First-principles data

cubic Ag1 Ca1 Sc1 Sn1 (F-43m, no. 216) by r2SCAN -> shear elastic modulus 30.0 GPa, tensile modulus 77.4 GPa, Poisson's ratio σ 0.29, density 5.50 g cm⁻³, bulk modulus (K) 61.4 GPa, elastic anisotropy index Aᵁ 0.41
orthorhombic Ga3 Mg3 Rh2 (Cmcm, no. 63) by r2SCAN -> average Bader charge of Mg 1.56 e, average Bader charge of Rh -1.69 e, average Bader charge of Ga -0.43 e
tetragonal Fe1 Hf1 O6 Ta1 (P4_2nm, no. 102) by r2SCAN+U -> V_zz(Ta) -14.6 ×10²¹ V/m², (V_xx − V_yy)/V_zz at the Ta site 0.81, Ta quadrupolar coupling constant C_Q (absolute value) 1123 MHz, highest nuclear quadrupole resonance frequency of tantalum 224 MHz
monoclinic F8 N4 P4 (P2_1/c, no. 14) by r2SCAN+rVV10 -> convex hull distance ΔE_hull 0.0 meV per atom, atomization energy per atom 4.49 eV/atom, density 2.58 g cm⁻³ [experiment: density 2.22 g/cm³ (monoclinic, single crystal, directly measured, not X-ray)]
monoclinic Al3 Cu2 Mg2 (C2/m, no. 12) by r2SCAN -> CIELAB lightness 84, redness (a*) 3, b* (CIELAB color) -3, CIE 1976 a,b chroma 4
V5Zn (Cmmm) by r2SCAN -> nearest-neighbour V–V distance 2.52 Å, nearest-neighbour Zn–Zn distance 2.52 Å
CeMn3Cr4O12 (Im-3) by r2SCAN+U -> V_zz(Ce) 0.00 ×10²¹ V/m², V_zz(Mn) 9.67 ×10²¹ V/m², (V_xx − V_yy)/V_zz at the Mn site 0.30, Mn quadrupolar coupling constant C_Q (absolute value) 77.1 MHz, highest nuclear quadrupole resonance frequency of manganese 22.8 MHz, V_zz(Cr) -0.76 ×10²¹ V/m²
trigonal Cs3 O6 Sb2 Sm1 (P-3m1, no. 164) by r2SCAN -> electron effective mass in the ab plane 1.2 m₀, m_e*[001] 8.4 m₀